Computed values

Formula	Symmetry	Method	Average nearest-neighbor distance around Pt (CN = 6) [Å]
PtNiSc2Se7	#74	r²SCAN	2.501